Computed values

YTi$_{2}$Co$_{2}$ (#139)
functional: HSE06
density of electronic states g(E) within roughly 0.2 eV on either side of the Fermi level: 0.579 states/eV per atom